Within HSE06 ΔSCF on r²SCAN+rVV10 geometries, a surface Zn atom (bonded to 3 O, and to N of the adsorbate; 1.3 Å below the adsorbate-free surface's top heavy atom) beside intact adsorbed HNMe2 on hydroxylated wurtzite ZnO(0001) with a bridging OH density of 5.6 × 10¹⁴ cm⁻² (adsorption density 0.92 nm⁻²) (remark: the slab has an unscreened polarization field; the slab's own field lowers the top's lines by roughly 0.2 eV against the substrate's; a bond of the surface opens) is found to have a XPS chemical shift of Zn 2p3/2 from the substrate component of 0.27 eV.